At the G0W0@ωB97X-D3(BJ)//ωB97X-D3(BJ) level, gaseous Ir(iPr-amd)(C2H4) (name: (N,N'-diisopropylacetamidinato)(ethylene)iridium) (remark: not checked against measurements) shows an EB of occupied level 13 (numbered from the HOMO, degenerate levels grouped) of 13.6 eV, an EB of occupied level 14 (numbered from the HOMO, degenerate levels grouped) of 14.3 eV, an EB of occupied level 15 (numbered from the HOMO, degenerate levels grouped) of 14.6 eV, an EB of occupied level 16 (numbered from the HOMO, degenerate levels grouped) of 15.2 eV, an EB of occupied level 17 (numbered from the HOMO, degenerate levels grouped) of 15.4 eV and an EB of occupied level 18 (numbered from the HOMO, degenerate levels grouped) of 16.3 eV. According to G0W0@ωB97X-D3(BJ)//ωB97X-D3(BJ), gaseous RhI(CO)2 (name: dicarbonyliodorhodium) (remark: not checked against measurements) has an EB of occupied level 13 (numbered from the HOMO, degenerate levels grouped) of 20.5 eV and an EB of occupied level 14 (numbered from the HOMO, degenerate levels grouped) of 35.8 eV. At the G0W0@ωB97X-D3(BJ)//ωB97X-D3(BJ) level, gaseous Sn(NEtMe) (name: (ethylmethylamido)tin) (remark: not checked against measurements) shows an EB of occupied level 13 (numbered from the HOMO, degenerate levels grouped) of 19.3 eV, an EB of occupied level 14 (numbered from the HOMO, degenerate levels grouped) of 21.6 eV, an EB of occupied level 15 (numbered from the HOMO, degenerate levels grouped) of 23.9 eV and an EB of occupied level 16 (numbered from the HOMO, degenerate levels grouped) of 27.2 eV. At the G0W0@ωB97X-D3(BJ)//ωB97X-D3(BJ) level, gaseous OsO2F (name: fluorodioxoosmium) (remark: not checked against measurements) shows an EB of occupied level 13 (numbered from the HOMO, degenerate levels grouped) of 16.8 eV, an EB of occupied level 14 (numbered from the HOMO, degenerate levels grouped) of 17.2 eV, an EB of occupied level 15 (numbered from the HOMO, degenerate levels grouped) of 17.9 eV, an EB of occupied level 16 (numbered from the HOMO, degenerate levels grouped) of 30.1 eV, an EB of occupied level 17 (numbered from the HOMO, degenerate levels grouped) of 31.0 eV and an EB of occupied level 18 (numbered from the HOMO, degenerate levels grouped) of 37.1 eV. According to G0W0@ωB97X-D3(BJ)//ωB97X-D3(BJ), gaseous Ru(C2H4)(CO)2 (name: dicarbonyl(ethylene)ruthenium) (remark: not checked against measurements) has an EB of occupied level 13 (numbered from the HOMO, degenerate levels grouped) of 24.1 eV and an EB of occupied level 14 (numbered from the HOMO, degenerate levels grouped) of 34.2 eV. According to G0W0@ωB97X-D3(BJ)//ωB97X-D3(BJ), gaseous Si(vinyl)Cl3 (name: trichloro(vinyl)silane) (remark: not checked against measurements) has an EB of occupied level 13 (numbered from the HOMO, degenerate levels grouped) of 24.9 eV, an EB of occupied level 14 (numbered from the HOMO, degenerate levels grouped) of 25.4 eV and an EB of occupied level 15 (numbered from the HOMO, degenerate levels grouped) of 26.4 eV. According to G0W0@ωB97X-D3(BJ)//ωB97X-D3(BJ), gaseous GeFCl2 (name: dichlorofluorogermyl radical) (remark: not checked against measurements) has an EB of occupied level 13 (numbered from the HOMO, degenerate levels grouped) of 18.5 eV, an EB of occupied level 14 (numbered from the HOMO, degenerate levels grouped) of 19.0 eV, an EB of occupied level 15 (numbered from the HOMO, degenerate levels grouped) of 25.6 eV, an EB of occupied level 16 (numbered from the HOMO, degenerate levels grouped) of 26.2 eV and an EB of occupied level 17 (numbered from the HOMO, degenerate levels grouped) of 36.5 eV. According to G0W0@ωB97X-D3(BJ)//ωB97X-D3(BJ), gaseous Ga(NEt2)2 (name: bis(diethylamido)gallium) (remark: not checked against measurements) has an EB of occupied level 13 (numbered from the HOMO, degenerate levels grouped) of 13.6 eV, an EB of occupied level 14 (numbered from the HOMO, degenerate levels grouped) of 14.2 eV, an EB of occupied level 15 (numbered from the HOMO, degenerate levels grouped) of 14.4 eV, an EB of occupied level 16 (numbered from the HOMO, degenerate levels grouped) of 15.3 eV, an EB of occupied level 17 (numbered from the HOMO, degenerate levels grouped) of 15.6 eV and an EB of occupied level 18 (numbered from the HOMO, degenerate levels grouped) of 15.9 eV. According to G0W0@ωB97X-D3(BJ)//ωB97X-D3(BJ), gaseous W(O)Me2 (name: dimethyloxotungsten) (remark: not checked against measurements; a ground state's spin is unsure) has an EB of occupied level 13 (numbered from the HOMO, degenerate levels grouped) of 27.9 eV. At the G0W0@ωB97X-D3(BJ)//ωB97X-D3(BJ) level, gaseous SiH(NiPr2) (name: (diisopropylamido)hydridosilicon) shows an EB of occupied level 13 (numbered from the HOMO, degenerate levels grouped) of 16.1 eV, an EB of occupied level 14 (numbered from the HOMO, degenerate levels grouped) of 16.9 eV and an EB of occupied level 15 (numbered from the HOMO, degenerate levels grouped) of 18.9 eV. According to G0W0@ωB97X-D3(BJ)//ωB97X-D3(BJ), gaseous SiH3(dmp) (name: (3-dimethylaminopropyl)silane) has an EB of occupied level 13 (numbered from the HOMO, degenerate levels grouped) of 16.4 eV, an EB of occupied level 14 (numbered from the HOMO, degenerate levels grouped) of 17.2 eV and an EB of occupied level 15 (numbered from the HOMO, degenerate levels grouped) of 19.1 eV. According to G0W0@ωB97X-D3(BJ)//ωB97X-D3(BJ), gaseous LaH(NHMe)2 (name: hydridobis(methylamido)lanthanum) (remark: not checked against measurements) has an EB of occupied level 13 (numbered from the HOMO, degenerate levels grouped) of 26.2 eV and an EB of occupied level 14 (numbered from the HOMO, degenerate levels grouped) of 26.9 eV. At the G0W0@ωB97X-D3(BJ)//ωB97X-D3(BJ) level, gaseous Al(NEtMe2) (name: (ethyldimethylamine)aluminium) (remark: not checked against measurements) shows an EB of occupied level 13 (numbered from the HOMO, degenerate levels grouped) of 16.4 eV, an EB of occupied level 14 (numbered from the HOMO, degenerate levels grouped) of 17.0 eV, an EB of occupied level 15 (numbered from the HOMO, degenerate levels grouped) of 17.3 eV, an EB of occupied level 16 (numbered from the HOMO, degenerate levels grouped) of 20.1 eV, an EB of occupied level 17 (numbered from the HOMO, degenerate levels grouped) of 22.0 eV and an EB of occupied level 18 (numbered from the HOMO, degenerate levels grouped) of 23.7 eV. At the G0W0@ωB97X-D3(BJ)//ωB97X-D3(BJ) level, gaseous RhCl(CO)3 (name: tricarbonylchlororhodium) (remark: not checked against measurements) shows an EB of occupied level 13 (numbered from the HOMO, degenerate levels grouped) of 20.3 eV, an EB of occupied level 14 (numbered from the HOMO, degenerate levels grouped) of 23.4 eV and an EB of occupied level 15 (numbered from the HOMO, degenerate levels grouped) of 36.1 eV. According to G0W0@ωB97X-D3(BJ)//ωB97X-D3(BJ), gaseous Mo(allyl)3 (name: tris(allyl)molybdenum) (remark: not checked against measurements) has an EB of occupied level 13 (numbered from the HOMO, degenerate levels grouped) of 13.3 eV, an EB of occupied level 14 (numbered from the HOMO, degenerate levels grouped) of 13.4 eV, an EB of occupied level 15 (numbered from the HOMO, degenerate levels grouped) of 14.0 eV, an EB of occupied level 16 (numbered from the HOMO, degenerate levels grouped) of 14.4 eV, an EB of occupied level 17 (numbered from the HOMO, degenerate levels grouped) of 14.7 eV and an EB of occupied level 18 (numbered from the HOMO, degenerate levels grouped) of 15.6 eV. At the G0W0@ωB97X-D3(BJ)//ωB97X-D3(BJ) level, gaseous Si(OH)(OEt)3 (name: triethoxy(hydroxy)silane) shows an EB of occupied level 13 (numbered from the HOMO, degenerate levels grouped) of 15.0 eV, an EB of occupied level 14 (numbered from the HOMO, degenerate levels grouped) of 15.7 eV, an EB of occupied level 15 (numbered from the HOMO, degenerate levels grouped) of 16.0 eV, an EB of occupied level 16 (numbered from the HOMO, degenerate levels grouped) of 16.4 eV, an EB of occupied level 17 (numbered from the HOMO, degenerate levels grouped) of 16.8 eV and an EB of occupied level 18 (numbered from the HOMO, degenerate levels grouped) of 17.3 eV. At the G0W0@ωB97X-D3(BJ)//ωB97X-D3(BJ) level, gaseous MnCp(C2Me2)(CO) (name: (2-butyne)(carbonyl)(cyclopentadienyl)manganese) (remark: not checked against measurements; a ground state's spin is unsure) shows an EB of occupied level 13 (numbered from the HOMO, degenerate levels grouped) of 10.3 eV, an EB of occupied level 14 (numbered from the HOMO, degenerate levels grouped) of 13.0 eV, an EB of occupied level 15 (numbered from the HOMO, degenerate levels grouped) of 13.6 eV, an EB of occupied level 16 (numbered from the HOMO, degenerate levels grouped) of 13.9 eV, an EB of occupied level 17 (numbered from the HOMO, degenerate levels grouped) of 13.9 eV and an EB of occupied level 18 (numbered from the HOMO, degenerate levels grouped) of 14.4 eV. At the G0W0@ωB97X-D3(BJ)//ωB97X-D3(BJ) level, gaseous Si(iBu)Cl3 (name: trichloro(isobutyl)silane) shows an EB of occupied level 13 (numbered from the HOMO, degenerate levels grouped) of 15.6 eV, an EB of occupied level 14 (numbered from the HOMO, degenerate levels grouped) of 16.3 eV, an EB of occupied level 15 (numbered from the HOMO, degenerate levels grouped) of 17.5 eV and an EB of occupied level 16 (numbered from the HOMO, degenerate levels grouped) of 19.3 eV. At the G0W0@ωB97X-D3(BJ)//ωB97X-D3(BJ) level, gaseous AlPhCl (name: chloro(phenyl)aluminium) (remark: not checked against measurements) shows an EB of occupied level 13 (numbered from the HOMO, degenerate levels grouped) of 15.6 eV, an EB of occupied level 14 (numbered from the HOMO, degenerate levels grouped) of 17.3 eV, an EB of occupied level 15 (numbered from the HOMO, degenerate levels grouped) of 19.6 eV, an EB of occupied level 16 (numbered from the HOMO, degenerate levels grouped) of 23.5 eV, an EB of occupied level 17 (numbered from the HOMO, degenerate levels grouped) of 24.6 eV and an EB of occupied level 18 (numbered from the HOMO, degenerate levels grouped) of 26.4 eV. According to G0W0@ωB97X-D3(BJ)//ωB97X-D3(BJ), gaseous SeMePh (name: methyl(phenyl)selenium) has an EB of occupied level 13 (numbered from the HOMO, degenerate levels grouped) of 17.1 eV, an EB of occupied level 14 (numbered from the HOMO, degenerate levels grouped) of 18.9 eV and an EB of occupied level 15 (numbered from the HOMO, degenerate levels grouped) of 19.7 eV. At the G0W0@ωB97X-D3(BJ)//ωB97X-D3(BJ) level, gaseous Cu(acac)(py) (name: (acetylacetonato)(pyridine)copper) (remark: not checked against measurements) shows an EB of occupied level 13 (numbered from the HOMO, degenerate levels grouped) of 13.0 eV, an EB of occupied level 14 (numbered from the HOMO, degenerate levels grouped) of 13.6 eV, an EB of occupied level 15 (numbered from the HOMO, degenerate levels grouped) of 13.6 eV, an EB of occupied level 16 (numbered from the HOMO, degenerate levels grouped) of 13.8 eV, an EB of occupied level 17 (numbered from the HOMO, degenerate levels grouped) of 14.4 eV and an EB of occupied level 18 (numbered from the HOMO, degenerate levels grouped) of 15.2 eV. According to G0W0@ωB97X-D3(BJ)//ωB97X-D3(BJ), gaseous GaFCl (name: chlorofluorogallium) (remark: not checked against measurements) has an EB of occupied level 13 (numbered from the HOMO, degenerate levels grouped) of 35.5 eV. According to G0W0@ωB97X-D3(BJ)//ωB97X-D3(BJ), gaseous MnF3 (name: manganese trifluoride) (remark: not checked against measurements) has an EB of occupied level 13 (numbered from the HOMO, degenerate levels grouped) of 17.5 eV, an EB of occupied level 14 (numbered from the HOMO, degenerate levels grouped) of 17.9 eV and an EB of occupied level 15 (numbered from the HOMO, degenerate levels grouped) of 36.4 eV. At the G0W0@ωB97X-D3(BJ)//ωB97X-D3(BJ) level, gaseous Nb(OEt)3 (name: triethoxoniobium) (remark: not checked against measurements) shows an EB of occupied level 13 (numbered from the HOMO, degenerate levels grouped) of 20.3 eV, an EB of occupied level 14 (numbered from the HOMO, degenerate levels grouped) of 23.9 eV and an EB of occupied level 15 (numbered from the HOMO, degenerate levels grouped) of 30.1 eV. According to G0W0@ωB97X-D3(BJ)//ωB97X-D3(BJ), gaseous SnF2Br (name: bromodifluorotin) (remark: not checked against measurements) has an EB of occupied level 13 (numbered from the HOMO, degenerate levels grouped) of 18.0 eV, an EB of occupied level 14 (numbered from the HOMO, degenerate levels grouped) of 24.7 eV and an EB of occupied level 15 (numbered from the HOMO, degenerate levels grouped) of 35.6 eV. At the G0W0@ωB97X-D3(BJ)//ωB97X-D3(BJ) level, gaseous RuH(PF3)3 (name: hydridotris(trifluorophosphine)ruthenium) (remark: not checked against measurements) shows an EB of occupied level 13 (numbered from the HOMO, degenerate levels grouped) of 16.4 eV, an EB of occupied level 14 (numbered from the HOMO, degenerate levels grouped) of 16.6 eV, an EB of occupied level 15 (numbered from the HOMO, degenerate levels grouped) of 17.5 eV, an EB of occupied level 16 (numbered from the HOMO, degenerate levels grouped) of 18.6 eV, an EB of occupied level 17 (numbered from the HOMO, degenerate levels grouped) of 19.1 eV and an EB of occupied level 18 (numbered from the HOMO, degenerate levels grouped) of 19.5 eV. At the G0W0@ωB97X-D3(BJ)//ωB97X-D3(BJ) level, gaseous PtF3 (name: platinum trifluoride) (remark: not checked against measurements) shows an EB of occupied level 13 (numbered from the HOMO, degenerate levels grouped) of 17.2 eV, an EB of occupied level 14 (numbered from the HOMO, degenerate levels grouped) of 17.5 eV, an EB of occupied level 15 (numbered from the HOMO, degenerate levels grouped) of 18.4 eV, an EB of occupied level 16 (numbered from the HOMO, degenerate levels grouped) of 36.2 eV and an EB of occupied level 17 (numbered from the HOMO, degenerate levels grouped) of 37.0 eV. At the G0W0@ωB97X-D3(BJ)//ωB97X-D3(BJ) level, gaseous SiHFI (name: fluoroiodosilyl radical) (remark: not checked against measurements) shows an EB of occupied level 13 (numbered from the HOMO, degenerate levels grouped) of 37.5 eV. At the G0W0@ωB97X-D3(BJ)//ωB97X-D3(BJ) level, gaseous Fe(O2CH)2 (name: bis(formato)iron) (remark: not checked against measurements) shows an EB of occupied level 13 (numbered from the HOMO, degenerate levels grouped) of 15.8 eV, an EB of occupied level 14 (numbered from the HOMO, degenerate levels grouped) of 16.0 eV, an EB of occupied level 15 (numbered from the HOMO, degenerate levels grouped) of 16.6 eV, an EB of occupied level 16 (numbered from the HOMO, degenerate levels grouped) of 17.0 eV, an EB of occupied level 17 (numbered from the HOMO, degenerate levels grouped) of 17.4 eV and an EB of occupied level 18 (numbered from the HOMO, degenerate levels grouped) of 17.7 eV. According to G0W0@ωB97X-D3(BJ)//ωB97X-D3(BJ), gaseous Ta(NEt)Cl3 (name: trichloro(ethylimido)tantalum) (remark: not checked against measurements) has an EB of occupied level 13 (numbered from the HOMO, degenerate levels grouped) of 24.8 eV and an EB of occupied level 14 (numbered from the HOMO, degenerate levels grouped) of 26.7 eV. According to G0W0@ωB97X-D3(BJ)//ωB97X-D3(BJ), gaseous ReO2Cl3 (name: trichlorodioxorhenium) (remark: not checked against measurements) has an EB of occupied level 13 (numbered from the HOMO, degenerate levels grouped) of 16.7 eV, an EB of occupied level 14 (numbered from the HOMO, degenerate levels grouped) of 17.0 eV, an EB of occupied level 15 (numbered from the HOMO, degenerate levels grouped) of 25.3 eV, an EB of occupied level 16 (numbered from the HOMO, degenerate levels grouped) of 26.0 eV and an EB of occupied level 17 (numbered from the HOMO, degenerate levels grouped) of 30.7 eV. At the G0W0@ωB97X-D3(BJ)//ωB97X-D3(BJ) level, gaseous CuCp(CO) (name: carbonyl(cyclopentadienyl)copper) (remark: not checked against measurements) shows an EB of occupied level 13 (numbered from the HOMO, degenerate levels grouped) of 22.2 eV, an EB of occupied level 14 (numbered from the HOMO, degenerate levels grouped) of 26.7 eV and an EB of occupied level 15 (numbered from the HOMO, degenerate levels grouped) of 35.7 eV.